First-principles data

crystal & symmetry & case & method & remark & electron affinity [eV] & observed \\
\hline
ordered In0.5Ga0.5Se & - & nanosheet & GGA-PBEsol & doubtful & 4.21 & - \\
InGa2PAs2 (11-20) surface & P3m1, #156 & film thickness 4.1 Å & GGA-PBE & - & 3.67 & - \\
CdBrI & P3m1, #156 & nanosheet, 4 layers thick & PBE+D3 & doubtful & 4.91 & - \\
Mg2AsI (11-20) surface & P3m1, #156 & film thickness 4.1 Å & GGA-PBEsol & - & 3.77 & - \\
ZrO2 & Pca21 & (100) surface, 5.3 Å film & GGA-PBEsol & - & 3.61 & ZrO2 (phase not stated): electron affinity 2.07 eV \\
GaAlO3 (0001) surface & R-3, #148 & film thickness 8.8 Å & GGA-PBE & - & 2.85 & - \\
zinc-blende Si0.5Ge0.5 (110) surface & F-43m, #216 & H-capped slab of thickness 21.8 Å & LDA & - & 3.61 & - \\
ScBi2SbTe6 & - & Ga substituting for Bi (site 2 of 2) in a sheet, 1 in 4 & GGA-PBEsol & doubtful & 4.37 & - \\
Sb2SSeTe & R3m, #160 & nanosheet, 2 layers thick & PBE+D3 & doubtful & 5.67 & - \\
scheelite-type BaWO4 & I41/a & (001) surface, 9.7 Å film & GGA-PBE & - & 2.43 & - \\
ordered AlSe0.5S0.5 & - & neutral vacancy on the Se sublattice (VSe) in a sheet, supercell of 36 atoms & GGA-PBE & doubtful & 4.25 & - \\
AsSbBr3I3 & - & nanosheet & WC & doubtful & 4.22 & - \\
NbVO5 (010) surface & Cm, #8 & film thickness 7.4 Å & r²SCAN & - & 4.96 & - \\
wurtzite MgTe (10-10) surface & P63mc, #186 & film thickness 4.0 Å & PBEsol+D3 & - & 2.96 & - \\
MnP2SnS6 & - & nanosheet & HSE & - & 3.70 & - \\
rutile TiO2 (101) surface & P42/mnm, #136 & film thickness 5.0 Å & HSE & - & 4.00 & TiO2 (rutile, P42/mnm): electron affinity 4 eV (single crystal, vacuum-reduced n-type, derived using Au work function 4.9 eV, Au Schottky barrier height) \\
YAlO3 (11-20) surface & R-3c, #167 & film thickness 10.5 Å & PBE0@PBE & - & 1.66 & - \\
Ag2O3 & Fdd2 & (010) surface, 6.5 Å film & r²SCAN & - & 6.55 & - \\
ordered Ga0.5Al0.5N & - & film with its surfaces parallel to the (11-20) planes, ~8 Å thick, outermost Ga replaced by B & GGA-PBE & - & 3.20 & - \\
Cs3BrI2 (110) surface & P4/mmm, #123 & film thickness 6.3 Å & GGA-PBEsol & - & 1.44 & - \\
ordered Ge0.25Si0.75 (100) surface & Fmm2, #42 & H-capped slab of thickness 7.8 Å & GGA-PBE & - & 3.52 & - \\
AlB2P3 (11-20) surface & P3m1, #156 & film thickness 8.5 Å & HSEsol & - & 4.55 & - \\
Y3In2N5 (11-20) surface & R-3m, #166 & film thickness 5.2 Å & HSE & - & 3.03 & - \\
3R-MoS2 & - & nanosheet, 2 layers thick & LDA & doubtful & 4.40 & MoS2 (P63/mmc): electron affinity 4 eV \\
rutile GeO2 & P42/mnm & (001) surface, 7.2 Å film & GGA-PBEsol & - & 6.47 & - \\
WTe2 & - & nanosheet & r²SCAN & - & 3.48 & - \\
SnO2 (0001) surface & P3121, #152 & film thickness 8.3 Å & HSE & - & 5.24 & SnO2 (P42/mnm): electron affinity 4.8 eV \\
MoSeTe & P63mc & sheet, 3 layers & rev-vdW-DF2 & doubtful & 5.55 & - \\
CsI & - & film with its surfaces parallel to the (001) planes, ~12 Å thick, outermost Cs replaced by Ag & rSCAN & - & 5.50 & - \\
HgCd2S2Se (11-20) surface & P3m1, #156 & film thickness 8.4 Å & PBE+D3 & - & 4.43 & - \\
ordered In0.8Ga0.2Bi (100) surface & I-4m2, #119 & film thickness 9.6 Å & r²SCAN & - & 4.07 & - \\
Ga2NP & Pmn21 & (100) surface, 7.0 Å film & PW91 & - & 3.65 & - \\